{"compound": "HfCu4Zn4", "space_group": "I4/mmm", "system": "lithium on the zinc site (LiZn), 1 of 12 replaced", "method": "DFT (PBEsol)", "electronic DOS in a window of about ±0.4 eV centered on the Fermi energy [states/eV per atom]": 0.331}
{"compound": "Ti3Ga2N", "space_group": "P4132", "system": "neutral gallium vacancy (VGa), 24 atoms per supercell", "method": "DFT-LDA", "electronic DOS in a window of about ±0.4 eV centered on the Fermi energy [states/eV per atom]": 0.854}
{"compound": "TiRh8", "space_group": "I4/mmm", "method": "DFT-LDA", "electronic DOS in a window of about ±0.4 eV centered on the Fermi energy [states/eV per atom]": 1.270}
{"compound": "In3BiSSeTe4", "space_group": "Cm", "method": "DFT-LDA", "electronic DOS in a window of about ±0.4 eV centered on the Fermi energy [states/eV per atom]": 0.335, "ΔH_mix relative to In4SSeTe4 (Cm) and Bi4SSeTe4 (Cm) [meV per atom]": -0.965}
{"compound": "Sr2TiCrO6", "space_group": "Fm-3m", "method": "r2SCAN meta-GGA", "electronic DOS in a window of about ±0.4 eV centered on the Fermi energy [states/eV per atom]": 0.295, "spin polarisation in the vicinity of the Fermi level [%]": 99.79, "largest on-site spin moment [Bohr magnetons]": 1.816}
{"compound": "Co2NiB", "space_group": "C2", "system": "nitrogen on the boron site (NB), 1 of 8 replaced", "method": "DFT (PBEsol)", "electronic DOS in a window of about ±0.4 eV centered on the Fermi energy [states/eV per atom]": 1.036, "spin polarisation in the vicinity of the Fermi level [%]": -50.04, "total spin magnetic moment of the cell [Bohr magnetons]": 20.2, "largest on-site spin moment [Bohr magnetons]": 1.626}
{"compound": "Ba4Ir2CuAu", "space_group": "Pm", "method": "optPBE-vdW", "electronic DOS in a window of about ±0.4 eV centered on the Fermi energy [states/eV per atom]": 0.703}
{"compound": "Na2LiAu3", "space_group": "P63/mmc", "method": "r²SCAN+SOC", "electronic DOS in a window of about ±0.4 eV centered on the Fermi energy [states/eV per atom]": 0.248}
{"compound": "Ca2PtAl3", "space_group": "R-3m", "method": "HSE12s", "electronic DOS in a window of about ±0.4 eV centered on the Fermi energy [states/eV per atom]": 0.378, "modulus of rigidity (Hill average) [GPa]": 54.68, "Hill-averaged Young's modulus [GPa]": 133.2, "c11 [GPa]": 148.5, "c12 [GPa]": 41.33, "c13 [GPa]": 40.97}
{"compound": "ordered Sn0.125Ge0.25Si0.625", "space_group": "P3m1", "system": "neutral tin vacancy (VSn) (next to 3 Ge and 1 Si), 48 atoms per supercell", "method": "BEEF-vdW", "electronic DOS in a window of about ±0.4 eV centered on the Fermi energy [states/eV per atom]": 0.142}
{"compound": "Sc4Rh2CoZn", "space_group": "R-3m", "system": "copper on the rhodium site (CuRh), 1 of 8 replaced", "method": "DFT (PBEsol)", "electronic DOS in a window of about ±0.4 eV centered on the Fermi energy [states/eV per atom]": 0.554}
{"compound": "Nb3B4", "space_group": "C2/m", "system": "Al substituting for B (3-fold site), 1 in 20", "method": "r2SCAN meta-GGA", "electronic DOS in a window of about ±0.4 eV centered on the Fermi energy [states/eV per atom]": 0.290}
{"compound": "Hf3Ta2S2Se8", "space_group": "P1", "system": "Br substituting for Se (site 1 of 8), 1 in 16", "method": "optB88-vdW", "electronic DOS in a window of about ±0.4 eV centered on the Fermi energy [states/eV per atom]": 0.259}
{"compound": "RuIr6Ga", "space_group": "P4/mmm", "system": "mercury on the gallium site (HgGa), 1 of 4 replaced", "method": "HSE06 hybrid DFT", "electronic DOS in a window of about ±0.4 eV centered on the Fermi energy [states/eV per atom]": 0.497}
{"compound": "B2 CoAl", "space_group": "Pm-3m", "system": "vanadium on the aluminum site, 1 of 16 replaced", "method": "DFT (PBEsol)", "electronic DOS in a window of about ±0.4 eV centered on the Fermi energy [states/eV per atom]": 0.642}
{"compound": "Ti3Pt2Zn", "space_group": "Pmma", "method": "HISS", "electronic DOS in a window of about ±0.4 eV centered on the Fermi energy [states/eV per atom]": 0.350, "spin polarisation in the vicinity of the Fermi level [%]": 9.86}